[r²SCAN with spin–orbit coupling] C11H18CdO10 (P-1, No. 2): r2SCAN gap with SOC = 4.10 eV